non-crystalline InGaZnO$_4$ formed by cooling at 3 kelvin per picosecond, Ga atom (bonded to 4 O; 2.57 Å from the defect) at interstitial H (charge +1; as a hydroxyl; nearest metals Ga at 2.5 Å, Ga at 2.6 Å, In at 2.6 Å, In at 2.7 Å and In at 2.7 Å) by LAK on r²SCAN geometries (remark: such values missed their lab check; a learned potential made the glass) => quadrupole coupling C_Q of ⁷¹Ga 10.9 MHz